First-principles data

MgAl(HPO4)(PO4)·2H2O [P2_1, no. 4]; r²SCAN; bulk-to-shear modulus ratio: 1.33; longitudinal elastic wave velocity (vl): 5.95 km s⁻¹; transverse sound velocity: 3.64 km s⁻¹; vm: 4.02 km s⁻¹; Debye temperature (ΘD): 558 K; κL,min: 1.6 W/m·K
Au6Sn2Sb [C2/m, no. 12]; r²SCAN (remark: metallic, and in good metals electrons carry most of the heat); bulk-to-shear modulus ratio: 7.28; longitudinal elastic wave velocity (vl): 2.77 km s⁻¹; transverse sound velocity: 0.94 km s⁻¹; vm: 1.07 km s⁻¹; Debye temperature (ΘD): 117 K; κL,min: 0.35 W/m·K
EuBi2S4 [Pnma, no. 62]; r²SCAN; bulk-to-shear modulus ratio: 2.03; longitudinal elastic wave velocity (vl): 3.78 km s⁻¹; transverse sound velocity: 2.06 km s⁻¹; vm: 2.30 km s⁻¹; Debye temperature (ΘD): 234 K; κL,min: 0.52 W/m·K
Ba3Al3N5 [P-1, no. 2]; r²SCAN; bulk-to-shear modulus ratio: 2.19; longitudinal elastic wave velocity (vl): 5.59 km s⁻¹; transverse sound velocity: 2.98 km s⁻¹; vm: 3.33 km s⁻¹; Debye temperature (ΘD): 391 K; κL,min: 1.0 W/m·K
CaY2Se2S2 [P2/m, no. 10]; r2SCAN+rVV10; bulk-to-shear modulus ratio: 1.48; longitudinal elastic wave velocity (vl): 4.95 km s⁻¹; transverse sound velocity: 2.95 km s⁻¹; vm: 3.27 km s⁻¹; Debye temperature (ΘD): 325 K; κL,min: 0.68 W/m·K
Sn4SeS5 [C2/m, no. 12]; r2SCAN+rVV10 (remark: metallic, and in good metals electrons carry most of the heat); bulk-to-shear modulus ratio: 1.83; longitudinal elastic wave velocity (vl): 3.24 km s⁻¹; transverse sound velocity: 1.82 km s⁻¹; vm: 2.03 km s⁻¹; Debye temperature (ΘD): 205 K; κL,min: 0.44 W/m·K
Ba2CrMoO6 [I4/mmm, no. 139]; r2SCAN+U; bulk-to-shear modulus ratio: 1.66; longitudinal elastic wave velocity (vl): 6.76 km s⁻¹; transverse sound velocity: 3.91 km s⁻¹; vm: 4.34 km s⁻¹; Debye temperature (ΘD): 551 K; κL,min: 1.5 W/m·K
Ho2RhGe2 [C2/m, no. 12]; r²SCAN (remark: metallic, and in good metals electrons carry most of the heat); bulk-to-shear modulus ratio: 1.85; longitudinal elastic wave velocity (vl): 4.38 km s⁻¹; transverse sound velocity: 2.45 km s⁻¹; vm: 2.73 km s⁻¹; Debye temperature (ΘD): 298 K; κL,min: 0.70 W/m·K
Ti2VAg [P4/mmm, no. 123]; r²SCAN (remark: metallic, and in good metals electrons carry most of the heat); bulk-to-shear modulus ratio: 3.23; longitudinal elastic wave velocity (vl): 4.99 km s⁻¹; transverse sound velocity: 2.34 km s⁻¹; vm: 2.63 km s⁻¹; Debye temperature (ΘD): 308 K; κL,min: 0.83 W/m·K
M′-neodymium tantalate; r²SCAN; bulk-to-shear modulus ratio: 2.22; longitudinal elastic wave velocity (vl): 5.60 km s⁻¹; transverse sound velocity: 2.97 km s⁻¹; vm: 3.32 km s⁻¹; Debye temperature (ΘD): 418 K; κL,min: 1.1 W/m·K
In2SnS [I-42d, no. 122]; r2SCAN+rVV10; bulk-to-shear modulus ratio: 2.63; longitudinal elastic wave velocity (vl): 3.66 km s⁻¹; transverse sound velocity: 1.84 km s⁻¹; vm: 2.06 km s⁻¹; Debye temperature (ΘD): 196 K; κL,min: 0.42 W/m·K
Zr2ZnB2 [Cmmm]; r²SCAN (remark: metallic, and in good metals electrons carry most of the heat); bulk-to-shear modulus ratio: 1.29; longitudinal elastic wave velocity (vl): 6.97 km s⁻¹; transverse sound velocity: 4.31 km s⁻¹; vm: 4.75 km s⁻¹; Debye temperature (ΘD): 593 K; κL,min: 1.5 W/m·K
C12H24Cl2CuMn2N4O8 [P-1, no. 2]; r2SCAN+rVV10; bulk-to-shear modulus ratio: 2.02; longitudinal elastic wave velocity (vl): 4.03 km s⁻¹; transverse sound velocity: 2.20 km s⁻¹; vm: 2.45 km s⁻¹; Debye temperature (ΘD): 345 K; κL,min: 1.0 W/m·K
Rh3Te2 [Cmcm, no. 63]; r²SCAN (remark: metallic, and in good metals electrons carry most of the heat); bulk-to-shear modulus ratio: 2.89; longitudinal elastic wave velocity (vl): 4.77 km s⁻¹; transverse sound velocity: 2.32 km s⁻¹; vm: 2.61 km s⁻¹; Debye temperature (ΘD): 296 K; κL,min: 0.76 W/m·K
SrNi(CN)4·5H2O [C2/m, no. 12]; r2SCAN+rVV10; bulk-to-shear modulus ratio: 3.62; longitudinal elastic wave velocity (vl): 4.12 km s⁻¹; transverse sound velocity: 1.85 km s⁻¹; vm: 2.09 km s⁻¹; Debye temperature (ΘD): 283 K; κL,min: 0.90 W/m·K
Ca2ScPd2 [P4/mbm, no. 127]; r²SCAN (remark: metallic, and in good metals electrons carry most of the heat); bulk-to-shear modulus ratio: 2.49; longitudinal elastic wave velocity (vl): 4.43 km s⁻¹; transverse sound velocity: 2.26 km s⁻¹; vm: 2.54 km s⁻¹; Debye temperature (ΘD): 265 K; κL,min: 0.61 W/m·K
Sr2FeN2 [P-1, no. 2]; r²SCAN; bulk-to-shear modulus ratio: 2.21; longitudinal elastic wave velocity (vl): 5.04 km s⁻¹; transverse sound velocity: 2.68 km s⁻¹; vm: 2.99 km s⁻¹; Debye temperature (ΘD): 337 K; κL,min: 0.83 W/m·K
Au4SnSb3 [Pm-3m]; r²SCAN (remark: metallic, and in good metals electrons carry most of the heat); bulk-to-shear modulus ratio: 3.75; longitudinal elastic wave velocity (vl): 3.27 km s⁻¹; transverse sound velocity: 1.45 km s⁻¹; vm: 1.64 km s⁻¹; Debye temperature (ΘD): 171 K; κL,min: 0.42 W/m·K
CoSb2O6 (cobalt antimonate) [P-31m, no. 162]; r2SCAN+U; bulk-to-shear modulus ratio: 2.19; longitudinal elastic wave velocity (vl): 6.05 km s⁻¹; transverse sound velocity: 3.22 km s⁻¹; vm: 3.60 km s⁻¹; Debye temperature (ΘD): 473 K; κL,min: 1.4 W/m·K
Zr2IrGa [P2_1/m, no. 11]; r²SCAN (remark: metallic, and in good metals electrons carry most of the heat); bulk-to-shear modulus ratio: 2.55; longitudinal elastic wave velocity (vl): 4.73 km s⁻¹; transverse sound velocity: 2.40 km s⁻¹; vm: 2.69 km s⁻¹; Debye temperature (ΘD): 299 K; κL,min: 0.74 W/m·K
CuMn4O8 [C2/m, no. 12]; r2SCAN+U; bulk-to-shear modulus ratio: 1.52; longitudinal elastic wave velocity (vl): 5.58 km s⁻¹; transverse sound velocity: 3.30 km s⁻¹; vm: 3.66 km s⁻¹; Debye temperature (ΘD): 480 K; κL,min: 1.3 W/m·K
YZn11Al [C2/m, no. 12]; r²SCAN (remark: metallic, and in good metals electrons carry most of the heat); bulk-to-shear modulus ratio: 1.49; longitudinal elastic wave velocity (vl): 5.04 km s⁻¹; transverse sound velocity: 3.00 km s⁻¹; vm: 3.33 km s⁻¹; Debye temperature (ΘD): 399 K; κL,min: 1.0 W/m·K
KSr(CO3)F [P-6m2]; r²SCAN; bulk-to-shear modulus ratio: 2.09; longitudinal elastic wave velocity (vl): 5.18 km s⁻¹; transverse sound velocity: 2.80 km s⁻¹; vm: 3.12 km s⁻¹; Debye temperature (ΘD): 369 K; κL,min: 0.94 W/m·K
Rb3InSi5O12(OH)2 [Cc, no. 9]; r²SCAN; bulk-to-shear modulus ratio: 1.66; longitudinal elastic wave velocity (vl): 5.00 km s⁻¹; transverse sound velocity: 2.89 km s⁻¹; vm: 3.21 km s⁻¹; Debye temperature (ΘD): 394 K; κL,min: 1.0 W/m·K